ScMnSi (P4/nmm) was studied in LDA, where its density of states within about 0.2 eV of the Fermi level equals 1.009 states/eV per atom, its spin polarisation near the Fermi level equals -13.13 %, its elastic constant C11 equals 111.0 GPa, its elastic constant C12 equals 116.9 GPa, its elastic constant C13 equals 98.43 GPa and its elastic constant C33 equals 224.8 GPa. Within r2SCAN+D3(BJ), C₈H₄N₂S₂ (P2₁/c) (at a pressure of 4 GPa) is found to have a lattice constant a of 3.525 Å, a lattice constant b of 15.72 Å, a lattice constant c of 6.434 Å, a density of 2.046 g/cm³, a mean distance to the nearest neighbour of 1.260 Å and a shortest distance from H to its first shell of neighbours of 1.077 Å. LiYbCd (P6̄m2) (-4.5% axial strain in the [112̄0] direction) was studied in PBEsol, where its volume equals 24 Å³ per atom. Ge₂SeTe (Pmn2₁) (+1.2% equibiaxial strain in (010)) was studied in r2SCAN+rVV10, where its volume equals 27 Å³ per atom. Within MACE-MPA-0 (machine-learned potential), NbNi (P4/mmm) (remark: without LO-TO splitting) is found to have a highest zone-center phonon of 183 cm⁻¹. Ge4SeSTe2 (I-4) was studied in PBEsol, where its density of states within about 0.2 eV of the Fermi level equals 0.378 states/eV per atom. Within PET-OMat-S (machine-learned potential), t-HfO₂ (-0.8% axial strain in the [110] direction) is found to have an energy relative to the unstrained cell of 0.957 meV/atom and a uniaxial stress, positive in tension of -3.419 GPa. Within SevenNet-l3i5 (machine-learned potential), ZrTi₄Co (P4/mmm) is found to have a shear modulus (Hill average) of 23.13 GPa, a Young's modulus (Hill average) of 65.58 GPa, an elastic constant C11 of 174.5 GPa, an elastic constant C12 of 122.2 GPa, an elastic constant C13 of 120.0 GPa and an elastic constant C33 of 139.3 GPa.